First-principles data

Formula; Space group; Case; Method; Remark; Result
SrPrInSnO6; Pc; -; r2SCAN meta-GGA; 4f moments left out; total magnetic moment per atom 0.00 μB/atom
RuAg3Cl6; Pna21; -; r2SCAN+rVV10; -; "density 4.85 g/cm^3; E_compound − E_competing phases 22 meV per atom; cohesive energy 3.12 eV atom⁻¹"
CuFeO(AsO4); Pnma; -; r2SCAN meta-GGA; -; total magnetic moment per atom 0.00 μB/atom
Re3HSe4; Cmcm; -; HSE06 hybrid DFT; -; theoretical energy gap 1.69 eV
CoMoVSi; Ama2; -; the learned potential PET-OMATPES, at its own relaxed structure and not DFT's; -; "MLIP-relaxed volume 12.73 Å3/atom; ML-potential energy of formation for structures optimised with the same potential -0.241 eV atom⁻¹; energy relative to competing phases from a machine-learning potential at its own optimized geometries 222 meV per atom"
Al2MgGeO6; P21/c; -; r2SCAN meta-GGA; -; bulk modulus 166 GPa
BiCu2V; P-3; -; r2SCAN+rVV10; -; "largest atom-resolved magnetic moment 1.44 μB; net magnetization 0.00 T; abs((N_↑ − N_↓)/(N_↑ + N_↓)) at E_F 0.00 %"
Li3In3Sb4; P-43m; -; a learned potential, on a structure that the potential relaxed and DFT didn't; -; "volume after relaxation with a machine-learning interatomic potential instead of DFT 27.19 Å3/atom; MLIP formation energy (MLIP-relaxed structure, no DFT relaxation) -0.250 eV atom⁻¹; energy relative to competing phases from a machine-learning potential, on a geometry optimized with the potential but not with DFT 161 meV per atom"
SnGeSiS6; P-1; -; r2SCAN+rVV10; -; "density 3.32 g/cm^3; E_compound − E_competing phases 79 meV per atom; cohesive energy 3.90 eV atom⁻¹"
TiLu2O5; P21/c; no spin; r2SCAN meta-GGA; -; ΔH_f -3.66 eV atom⁻¹
rhombohedral AlBiO3; -; -; AFQMC on cohesion (against r2SCAN); -; AFQMC correction to the cohesive energy 0.03 eV atom⁻¹
V5Mg2O8; P42/mmc; -; r2SCAN+U; -; "current spin polarization along the optimal direction 19 %; maximum altermagnetic splitting ΔE_max 0.29 eV; average AM spin splitting 0.074 eV; stabilization energy of the best altermagnetic state over the best non-altermagnetic state 6.7 meV per magnetic atom"